Crystal	Space group	System	Theory	Remark	Result
LaNiSi2	R-3m	(11-20) surface, 5.9 Å film	r2SCAN meta-GGA	-	mean distance to the nearest neighbour 2.488 Å; distance between the film's outermost nuclei 4.077 Å; shortest distance between two atoms 2.271 Å
ScBi3Se6	P21/m	(010) surface, 4.0 Å film	DFT (PBEsol)	-	mean distance to the nearest neighbour 2.660 Å; distance between the film's outermost nuclei 3.538 Å; shortest distance between two atoms 2.584 Å
Tm	Fm-3m	(001) surface, 7.5 Å film	DFT (PBEsol)	-	mean distance to the nearest neighbour 3.545 Å; distance between the film's outermost nuclei 5.025 Å; shortest distance between two atoms 3.545 Å
CuBiS$_{2}$(100)	Fdd2	7.6 Å film	HSE06 hybrid DFT	-	mean distance to the nearest neighbour 2.354 Å; distance between the film's outermost nuclei 6.061 Å; shortest distance between two atoms 2.248 Å
FrNa$_{2}$P(100)	Pmmn	9.9 Å film	r2SCAN meta-GGA	-	mean distance to the nearest neighbour 3.021 Å; distance between the film's outermost nuclei 8.012 Å; shortest distance between two atoms 2.738 Å
Sr$_{3}$ZnIn(001)	Cmcm	8.5 Å film	DFT (PBEsol)	-	mean distance to the nearest neighbour 3.333 Å; distance between the film's outermost nuclei 5.660 Å; shortest distance between two atoms 3.204 Å
Ca$_{3}$Zn$_{2}$Si$_{4}$(110)	C2/m	7.7 Å film	r2SCAN meta-GGA	-	mean distance to the nearest neighbour 2.546 Å; distance between the film's outermost nuclei 6.240 Å; shortest distance between two atoms 2.305 Å
Ta$_{4}$W$_{4}$Mo$_{3}$(110)	C2/m	8.9 Å film	r2SCAN meta-GGA	-	mean distance to the nearest neighbour 2.663 Å; distance between the film's outermost nuclei 8.010 Å; shortest distance between two atoms 2.573 Å
HfTa$_{2}$Nb$_{2}$	-	(0001) film, about 10 Å thick (on the ordered crystal's own axes), with V for the outermost Ta	DFT (PBEsol)	-	mean distance to the nearest neighbour 2.632 Å; height between the outermost atoms 7.555 Å; distance from a replaced site to the nearest atom of the rest of the film 2.439 Å
TiNbAl$_{6}$(010)	C2/m	3.8 Å film	r2SCAN meta-GGA	-	mean distance to the nearest neighbour 2.646 Å; distance between the film's outermost nuclei 2.135 Å; shortest distance between two atoms 2.592 Å
Co$_{6}$Cu(001)	C2/m	7.3 Å film	DFT (PBEsol)	-	mean distance to the nearest neighbour 2.362 Å; distance between the film's outermost nuclei 6.026 Å; shortest distance between two atoms 2.336 Å
Sc$_{3}$RhGa$_{2}$(110)	P4/mmm	9.3 Å film	r2SCAN meta-GGA	-	mean distance to the nearest neighbour 2.787 Å; distance between the film's outermost nuclei 7.278 Å; shortest distance between two atoms 2.590 Å
Ti$_{3}$Nb(010)	Amm2	7.9 Å film	r2SCAN meta-GGA	-	mean distance to the nearest neighbour 2.706 Å; distance between the film's outermost nuclei 6.053 Å; shortest distance between two atoms 2.655 Å
Rb2GeClBr3	Immm	(100) surface, 7.8 Å film	HSE06 hybrid DFT	-	mean distance to the nearest neighbour 2.908 Å; distance between the film's outermost nuclei 5.322 Å; shortest distance between two atoms 2.493 Å
Au2Zn2Al	-	(010) film, about 14 Å thick (on the ordered crystal's own axes), with Cu for the outermost Au	DFT (PBEsol)	doubtful: the cells may differ in a second way, such as a distortion that only some of them made, so their differences needn't come from the stated change	mean distance to the nearest neighbour 2.558 Å; height between the outermost atoms 11.63 Å; distance from a replaced site to the nearest atom of the rest of the film 2.455 Å
Ni3Ti-type TiPt$_{3}$(0001)	-	4.5 Å film	r2SCAN meta-GGA	-	mean distance to the nearest neighbour 2.564 Å; distance between the film's outermost nuclei 2.355 Å; shortest distance between two atoms 2.564 Å
Pb$_{2}$HgO$_{2}$Cl$_{2}$(010)	C2/m	9.7 Å film	r2SCAN meta-GGA	-	mean distance to the nearest neighbour 2.369 Å; distance between the film's outermost nuclei 7.829 Å; shortest distance between two atoms 2.013 Å
Fe8Pt	I4/mmm	(100) surface, 12.8 Å film	DFT (PBEsol)	-	mean distance to the nearest neighbour 2.416 Å; distance between the film's outermost nuclei 11.39 Å; shortest distance between two atoms 2.355 Å
V$_{4}$Ni$_{2}$P$_{3}$	-	(010) film, about 10 Å thick ({10-10} on the underlying hexagonal axes), with W for the outermost V	DFT (PBEsol)	-	mean distance to the nearest neighbour 2.294 Å; height between the outermost atoms 9.089 Å; distance from a replaced site to the nearest atom of the rest of the film 2.461 Å
Nb$_{2}$W$_{2}$Mo(110)	Fmm2	6.5 Å film	r2SCAN meta-GGA	-	mean distance to the nearest neighbour 2.640 Å; distance between the film's outermost nuclei 5.035 Å; shortest distance between two atoms 2.588 Å
Au$_{2}$SnBi(100)	Pmmn	8.8 Å film	r2SCAN meta-GGA	-	mean distance to the nearest neighbour 2.815 Å; distance between the film's outermost nuclei 6.601 Å; shortest distance between two atoms 2.759 Å
VAu8	I4/mmm	(110) surface, 6.2 Å film	r2SCAN meta-GGA	not the ground state	mean distance to the nearest neighbour 2.834 Å; distance between the film's outermost nuclei 4.061 Å; shortest distance between two atoms 2.832 Å
Rh3Ga	Pm-3m	(111) surface, 13.1 Å film	r2SCAN meta-GGA	-	mean distance to the nearest neighbour 2.650 Å; distance between the film's outermost nuclei 11.04 Å; shortest distance between two atoms 2.634 Å
AgCo$_{2}$NiF$_{8}$	-	(010) film, about 10 Å thick (on the ordered crystal's own axes), with Cl for the outermost F	DFT (PBEsol)	-	mean distance to the nearest neighbour 2.029 Å; height between the outermost atoms 10.35 Å; distance from a replaced site to the nearest atom of the rest of the film 2.266 Å